Simulation summary

At the r2SCAN+rVV10 on rescaled r2SCAN geometries level, interstitial argon (Ar(i)) diffusion in cubic RuSi [Pm-3m] (in its equilibrium configuration Ar kicks out a host Si atom and occupies its site) (remark: not checked against measurements; the small cell strains the interstitial, raising its energy; the small cell strains the saddle, raising its energy) shows a migration barrier for 3D diffusion without ZPE correction of 1.59 eV and a 3D diffusion barrier with r2SCAN zero-point correction of 1.57 eV.

At the r2SCAN on HSE06 geometries level, the yttrium-vacancy pair (Y(Zr)–Va(O)) in zircon-type ZrSiO4 (charge 0, spin 1/2, about Cs symmetry, nucleus: Zr with 8 O at 2.11 to 2.28 Å, 3.66 Å from the atom with the most spin) (remark: this charge is never the stable one; the isotropic part is numerically unsure by about 3 MHz; the isotropic part lacks core polarization; in a test radical the isotropic part was over 25% off the all-electron value) shows an isotropic component of the ⁹¹Zr hyperfine tensor of -15.0 MHz.

At the optB88-vdW//rev-vdW-DF2 level, the reaction H2* → 2 H* on Rh(211) precovered with 2.2 hfac per nm² (1.78 nm² cell, hfac: hexafluoroacetylacetonate) (remark: the same calculation in rev-vdW-DF2 missed its lab check on clean surfaces' barriers; it may split as it lands; the search may have missed a lower arrangement of the layer) shows an activation energy from the adsorbed reactant of 0.05 eV.

According to TASK on r2SCAN geometries, Sb-site-doped InSb (F-43m) with 2.3×10²⁰ C atoms per cm³ (1.56% of that sublattice) (periodic doping, neutral charge state, lattice vectors held at pristine r2SCAN+rVV10 values, SOC off) (remark: not checked against measurements) has a p/N_A of 1.

At the r2SCAN molecular dynamics level, one impact of a neutral 15 eV Ar atom on initially bare Si(100), with buckled dimers (p(2×2)), after adding 13.5 F per nm² (incident along the normal, aimed at a point 0.1 Å from the highest Si atom, on a line that passes 1.30 Å from F 0.8 Å above the top and 1.50 Å from F 0.6 Å above the top, slab at 0 K, depths below the host's highest atom, negative above it) (remark: the total energy wasn't well conserved; one trajectory, not a mean) shows a slab kinetic energy at 1.3 fs of 0.00 eV, a slab kinetic energy at 8.9 fs of 0.00 eV, a slab kinetic energy at 16.6 fs of 0.07 eV, a slab kinetic energy at 26.3 fs of 2.27 eV, a slab kinetic energy at 30.1 fs of 4.28 eV and a slab kinetic energy at 52.3 fs of 8.52 eV.

At the optB88-vdW//rev-vdW-DF2 level, CH3CH(CH3)OH* → CH3C(CH3)OH* + H* on Mo(110) precovered with 8.0 Cl/nm² (cell cross-section 1.12 nm^2) (remark: the same calculation in rev-vdW-DF2 missed its lab check on clean surfaces' barriers; the layer rearranges into a higher form than its reference, and a lower one may exist; the barrier may be too low, as DFT didn't follow the whole path) shows an activation energy from the adsorbed reactant of 1.54 eV and a saddle-point energy with respect to the gaseous reactant of 0.92 eV.

According to HSE06 on r2SCAN geometries, an O atom (bonded to 2 Ga and 1 Zn; to 2 Ga and 2 Zn without the defect; 3.51 Å from the defect) at interstitial H (charge +1; as a hydroxyl; nearest metals Zn at 2.4 Å, Zn at 2.4 Å, Zn at 2.4 Å, Zn at 2.6 Å and In at 2.7 Å) in non-crystalline In–Ga–Zn oxide with [In]:[Ga]:[Zn] = 1:1:4 (remark: such values missed their lab check; a learned potential made the glass; includes a lasting rearrangement of the glass) has a ¹⁷O quadrupole coupling constant (C_Q) of 4.54 MHz.

At the r²SCAN level, oxygen vacancy near the a-La2O3/a-HfO2 interface (at a depth of 1.5 Å in amorphous La2O3 from interface 2, with 1 Hf and 2 La nearest neighbors, E_F = E_VBM of a-La2O3, relative to molecular O2) (remark: one site in one model; a lower structure may be missing; not checked against measurements) shows a defect formation energy in charge state +2 of 0.62 eV.

According to r2SCAN+rVV10, a vacant O site near the amorphous SiO2/monolayer MoS2 interface (4.5 Å into the amorphous SiO2 from interface 1, total charge 0, reaction: Si-Si + H2O → Si-OH + H-Si) (remark: one path at one site in one model; may include a change elsewhere in the stack; the reactants have a lower arrangement; the products have a lower arrangement; only H's modes are counted; not checked against measurements) has a ZPE correction to the forward barrier (H) of -0.153 eV, a zero-point energy correction to the forward activation energy, with deuterium of -0.108 eV, a change in reverse barrier height due to zero-point energy, H case of -0.095 eV, a zero-point correction to the reverse barrier with deuterium of -0.067 eV, a ZPE correction to the reaction energy (H) of -0.058 eV and a zero-point energy contribution to ΔE of reaction, with deuterium of -0.041 eV.

At the HSE06 level, C on O's site with added H near the interface of amorphous Al2O3 on amorphous InGa3Zn2O8 (5.9 Å into the amorphous InGa3Zn2O8 from interface 1) (remark: one site in one model) shows a total spin magnetisation in charge state +1 of 0.00 μ_B.

At the PBEsol (partly with r2SCAN force constants) + T-matrix and Boltzmann transport level, interstitial C in MgO [Fm-3m] (charge +4, no free-carrier scattering, 1e20 defects/cm³) (remark: the same calculation in r2SCAN missed its lab check on dopants that give free carriers; the defect's scattering is probably a little low) shows a k_L (T = 200 K) of 44.5 W/m-K, a k_L (T = 400 K) of 25.8 W/m-K and a k_L (T = 600 K) of 18.2 W/m-K.

At the harmonic transition-state theory on optB88-vdW//rev-vdW-DF2 level, the elementary step CCCHCHO* + * → CHCHCC* + O* on Ir(100) (remark: the same calculation in rev-vdW-DF2 missed its lab check on barriers) shows a 200 °C forward rate constant, log10(k/s⁻¹) of 4.3, a 300 °C forward rate constant, log10(k/s⁻¹) of 5.8, a 400 °C forward rate constant, log10(k/s⁻¹) of 6.8 and a log10 of the reverse rate constant in s⁻¹ at 300 °C, per site at unit coverages of 3.1.

According to HSE06 on r2SCAN geometries, an O atom (bonded to 2 Ga and 1 Zn; 2.78 Å from the defect) at an O vacancy (charge +2; the missing O was bonded to 2 Ga and 2 Zn; nearest metals Ga at 1.7 Å, Zn at 2.1 Å, Ga at 2.5 Å, Zn at 2.7 Å and Ga at 3.1 Å) in amorphous InGaZnO4 with a low mass density of 4.75 g cm⁻³ (remark: such values missed their lab check; a learned potential made the glass; includes a lasting rearrangement of the glass) has a ¹⁷O quadrupole coupling constant (C_Q) of 5.31 MHz.

According to r2SCAN+rVV10, the band of the bend of CH bonded to two C and two W (mixed with the bend of CH bonded to two C and three W; the 4th highest in wavenumber of 5 such; one mode per cell) at the reacting site after the step RuCp2 → Ru(C5H5)* + C5H5* on adsorbate-free W(110) (supercell cross-section 1.1 nm²) (remark: the product may have lower forms) has a participation of the named motion in the band of 50 %.

At the harmonic transition-state theory on optB88-vdW//rev-vdW-DF2 level, the reaction HCOOH* → HCOO* + H* on Ru(10-15) precovered with 1.2 dmbd per nm² (1.69 nm² cell, dmbd: 2,3-dimethylbutadiene) (remark: the same calculation in rev-vdW-DF2 missed its lab check on clean surfaces' barriers; an adsorbed state may be short-lived) shows a 200 °C forward rate constant, log10(k/s⁻¹) of 10.8, a 300 °C forward rate constant, log10(k/s⁻¹) of 11.4 and a 400 °C forward rate constant, log10(k/s⁻¹) of 11.8.

According to HSE06, O on N's site next to Si on Al's site in wurtzite AlN [P63mc] (charge -1, spin 1/2, about Cs symmetry, nucleus: Al with 1 O at 1.82 Å and 3 N at 1.90 to 1.98 Å, 2.87 Å from the atom with the most spin, mean of 2 alike) (remark: the isotropic part lacks core polarization) has a smallest-magnitude principal value of the ²⁷Al hyperfine tensor of 66.4 MHz, a principal ²⁷Al hyperfine coupling of second-largest magnitude of 66.8 MHz and an aluminum-27 A-tensor principal value with the largest magnitude of 98.5 MHz.

According to ωB97M-V/SMD//B3LYP-D4, the intermediate in the aqueous oxidation of the Ge-Ge bond of GeH(OH)2-GeH3 (a cluster model of germanium) by H2O2 with HCl (3 further explicit waters, etchant at 1 mol/L, its parts already together, multistep oxidation; at this point: adduct) has a Wiberg index of the scissile Ge–Ge bond to the leaving group of 0.94, an IAO atomic charge at the Ge centre of 0.98 e and an IAO charge on the leaving Ge of 0.31 e.

At the r²SCAN level, an O atom (bonded to 3 Ga; 3.88 Å from the defect) at an O vacancy (charge 0; the missing O was bonded to 3 Ga; nearest metals Ga at 1.7 Å, Ga at 2.2 Å, Ga at 2.2 Å, Ga at 3.4 Å and Ga at 3.5 Å) in amorphous indium gallium oxide with an atomic In:Ga ratio of 1:5 (remark: such values missed their lab check; a learned potential made the glass; includes a lasting rearrangement of the glass) shows a ¹⁷O quadrupole coupling constant (C_Q) of 5.71 MHz and an asymmetry parameter of the nuclear quadrupole interaction of 0.43.

At the ωB97M-V/C-PCM//B3LYP-D4 level, the aqueous cleavage of the In-O bond of InCl2(H2O)-OIn(OH)2(H2O) (a cluster model of In2O3) by H3PO4 (3 further explicit waters, etchant at 1 mol/L, a path on which the metal first binds the new group) (remark: this method missed its lab check; the change with temperature is unreliable; the metal has fewer neighbors than in many solids, so may react far more easily than its film; the metal may hold too few waters; ωB97M-V's barriers on metals are below measured ones; forms with a further bridge, which can be much lower, were left out) shows a common logarithm of the transition-state theory (TST) rate per bond per second in 1 molar etchant at 80 °C of 6.4 and a common logarithm of the transition-state theory (TST) rate per bond per second in 1 molar etchant at 160 °C of 7.5.

At the optB88-vdW//rev-vdW-DF2 level, Al(CH3)I(ads) → AlI(ads) + CH3(ads) on Al/Cu-terminated θ CuAl2(101) (remark: the same calculation in rev-vdW-DF2 missed its lab check) shows an activation energy from the adsorbed reactant of 0.80 eV.

According to optB86b-vdW, a bilayer of HfSSe (S-Hf-Se from the bottom) on GaSe in AbbA CaB stacking (sites lettered from the bottom, anions in capitals, strained to a common lattice) (remark: not checked against measurements) has a valence band maximum with respect to the top-surface vacuum level of -5.945 eV and a CBM energy referenced to the top-surface vacuum level of -5.154 eV.

According to B3LYP-D4/C-PCM, the sixth transition state in the aqueous cleavage of the Si-N bond of SiF2-NH in the ring SiF2NH(SiH2NH) (a cluster model of silicon nitride) by water (helped by H3PO4) (3 further explicit waters, etchant at 1 mol/L, associative path; at this point: Si-N breaks) has a length of the Si–N bond to the leaving group of 2.436 angstrom and an imaginary frequency magnitude of 136 cm⁻¹.

According to r2SCAN-D4//ωB97X-D3(BJ), the appearance of Cl⁺ from gaseous GaCl2(NiPr2) under electron impact (co-products: GaCl(NiPr2) + 2 e⁻) (remark: not checked against measurements) has a thermodynamic threshold energy at 0 K of 17.31 eV.

At the LAK on r2SCAN geometries level, an O atom (bonded to 3 Ga; 3.04 Å from the defect) at interstitial H (charge -1; as H on metal; nearest metals Ga at 1.5 Å, Ga at 2.4 Å, Ga at 3.1 Å, Ga at 3.2 Å and Ga at 3.3 Å) in Ga2O3 in the amorphous state (remark: such values missed their lab check; a learned potential made the glass; usually not the lowest form at this charge) shows a ¹⁷O quadrupole coupling constant (C_Q) of 5.18 MHz.